crystal	space group	case	method	remark	surface energy σ [J m-2]
antiperovskite Ba3SnO	Pm-3m	(110) surface, another cut	r²SCAN+rVV10	-	1.0
LiSc$_{2}$Tc	Fm-3m	(331) face	r2SCAN	-	1.4
Ce$_{2}$AsSe	P4/mmm	(001) face	r²SCAN+rVV10	-	0.9
BaRhIn2	Cmcm	(112) surface	r²SCAN+rVV10	-	0.9
Sr$_{2}$AuO$_{2}$Br	R-3m	(10-17) face	r²SCAN+rVV10	-	0.7
Y$_{2}$MgIr$_{2}$	Immm	(101) face	r2SCAN	-	1.4
SrGaGeH	P3m1	(01-11) face	r²SCAN+rVV10	may be polar	1.1
BaAlGeH	P3m1	(11-20) face	r²SCAN+rVV10	-	1.0